Calculated properties

[PBEsol] S at a Σ = 5 (001) twist boundary in fcc Rh, 1 solute atom per 0.72 nm² (remark: the same calculation in r2SCAN missed its lab check): E_seg at the most favorable segregation site, relative to a substitutional site in bulk Rh (negative if bound) = -1.34 eV